formula & system & method & remark & ΔEB(Zn 2p) with respect to the pristine-film Zn average [eV] \\
\hline
a-InGaZnO₄ obtained at a quenching rate of 3 K ps⁻¹ & Zn atom (neighbours O at 1.94, 1.96 and 2.07 Å; H at 1.62 Å; nearest metal Zn at 2.67 Å; 1.62 Å from the defect) at interstitial H (charge -1; as H on metal; nearest metals Zn at 1.6 Å, Zn at 1.7 Å, Ga at 2.7 Å, In at 2.9 Å and In at 3.3 Å) & HSE06 ΔSCF on r²SCAN geometries & not checked against measurements; a learned potential made the glass; usually not the lowest form at this charge; without the cell's charged background, about 0.2 eV higher per unit of positive charge & 0.12 \\